Simulation summary

- LiBaBO3 (P21/c): DFT (r2SCAN) elastic shear modulus 35 GPa, Young's modulus 91 GPa
- LaCoSb3 (Pbcm): DFT (r2SCAN) elastic shear modulus 41 GPa, Young's modulus 103 GPa
- defect chalcopyrite ZnGa2Te4: r2SCAN+rVV10 elastic shear modulus 23 GPa, Young's modulus 58 GPa
- Cu4Te3S (Pmn21): r2SCAN+rVV10 elastic shear modulus 10 GPa, Young's modulus 29 GPa